Simulation summary

Within DFT-r2SCAN, ZnSe (+2.25% [110] uniaxial strain, lateral dimensions fixed) is found to have a mean nearest-neighbour distance of 2.465 Å, a minimum first-shell coordination distance d$_{min}$ of Se of 2.465 Å and a distance from Se to its farthest first-shell neighbor of 2.479 Å.
Within MACE-MPA-0 (machine-learned potential), Ba2OTe (space group P4/nmm) (on the lattice of Sr2OTe) (remark: without LO-TO splitting) is found to have a maximum zone-center phonon frequency (no LO-TO splitting) of 419 cm-1.